Simulation summary

r2SCAN gives trigonal YZnAl [P-3m1] a net magnetic moment μ of 0.00 Bohr magnetons per atom.
rev-vdW-DF2 predicts that rhombohedral (AsBr₃)(BrCl)₃ [R3] has a net magnetic moment μ of 0.00 Bohr magnetons per atom.
r²SCAN+rVV10 gives hexagonal Mn₄Se₃S [P-6m2] a net magnetic moment μ of 0.00 Bohr magnetons per atom.
r2SCAN predicts that orthorhombic Li₂B₂Se₅ [Cmme] has a net magnetic moment μ of 0.00 Bohr magnetons per atom.
r2SCAN predicts that monoclinic NaZnNb₃O₉ [Cc] has a net magnetic moment μ of 0.00 Bohr magnetons per atom.
r2SCAN gives hexagonal Hf₂V₃Os [P6₃/mmc] a net magnetic moment μ of 0.00 Bohr magnetons per atom.
r2SCAN gives triclinic Pb₄MgIn₂O₈ [P-1] a net magnetic moment μ of 0.00 Bohr magnetons per atom.
r²SCAN+rVV10 predicts that orthorhombic YBCl [Cmcm] has a net magnetic moment μ of 0.00 Bohr magnetons per atom.
r2SCAN predicts that tetragonal Na₂C₂O₄ [I4₁/amd] has a net magnetic moment μ of 0.00 Bohr magnetons per atom.
HSE06 predicts that rhombohedral Na₂SrZnBi₂ [R-3m] has a net magnetic moment μ of 0.00 Bohr magnetons per atom.
r²SCAN+rVV10 predicts that trigonal Li₂CrCl₆ [P312] has a net magnetic moment μ of 0.22 Bohr magnetons per atom.
r²SCAN+rVV10 gives rhombohedral InTaF₆ [R-3] a net magnetic moment μ of 0.00 Bohr magnetons per atom.
r²SCAN+rVV10 gives hexagonal KAu₅ [P6/mmm] a net magnetic moment μ of 0.00 Bohr magnetons per atom.
r2SCAN predicts that tetragonal BaSrNi₄P₄ [P4/mmm] has a net magnetic moment μ of 0.00 Bohr magnetons per atom.
r²SCAN+rVV10 gives rhombohedral CsRb₂Ag₃Sb₂ [R3m] a net magnetic moment μ of 0.00 Bohr magnetons per atom.
r2SCAN predicts that trigonal RbK₂Li(SO₄)₂ [P-3m1] has a net magnetic moment μ of 0.00 Bohr magnetons per atom.
r²SCAN+rVV10 predicts that tetragonal TiAuCd₃ [P4/nmm] has a net magnetic moment μ of 0.00 Bohr magnetons per atom.
r2SCAN gives cubic Hf₄C₃N [Pm-3m] a net magnetic moment μ of 0.00 Bohr magnetons per atom.
r2SCAN gives hexagonal KCuSe [P6₃/mmc] a net magnetic moment μ of 0.00 Bohr magnetons per atom.
r2SCAN gives Cd2(AsO4)F [C2/c] a net magnetic moment μ of 0.00 Bohr magnetons per atom.
r²SCAN+rVV10 gives orthorhombic Cs₂SrHgSb₂ [Pmc2₁] a net magnetic moment μ of 0.00 Bohr magnetons per atom.
r2SCAN gives cubic BaRhP [P2₁3] a net magnetic moment μ of 0.00 Bohr magnetons per atom.
HSE06 gives cubic Cs₂MgBeCl₆ [Fm-3m] a net magnetic moment μ of 0.00 Bohr magnetons per atom.
r2SCAN gives tetragonal RbPb₄CuTe₅ [I-4] a net magnetic moment μ of 0.00 Bohr magnetons per atom.
r2SCAN gives KGeIO6 [P312] a net magnetic moment μ of 0.00 Bohr magnetons per atom.
PBE gives orthorhombic LaCoIr₂Si₂ [Cmmm] a net magnetic moment μ of 0.00 Bohr magnetons per atom.
r2SCAN gives rhombohedral Zr₆N [R-3] a net magnetic moment μ of 0.00 Bohr magnetons per atom.
PBE gives tetragonal LaNi₂ [I4/mmm] a net magnetic moment μ of 0.00 Bohr magnetons per atom.
r²SCAN+rVV10 gives rhombohedral CdI₂ [R-3m] a net magnetic moment μ of 0.00 Bohr magnetons per atom.
r2SCAN gives triclinic NaNbO₃ [P-1] a net magnetic moment μ of 0.00 Bohr magnetons per atom.
r2SCAN predicts that orthorhombic YAlSi [Cmcm] has a net magnetic moment μ of 0.00 Bohr magnetons per atom.
r²SCAN+rVV10 predicts that trigonal Sr₂Mg₇As₆ [P-3m1] has a net magnetic moment μ of 0.00 Bohr magnetons per atom.